DFT results

When Al2InGaN2As2 (Cmm2) is calculated with RPBE (remark: doubtful: it includes the strain energy of another functional's geometry), the mixing energy relative to In$_{3}$GaN$_{2}$As$_{2}$ and Al$_{3}$GaN$_{2}$As$_{2}$ in the Cmm2 structure is 10.85 meV atom⁻¹.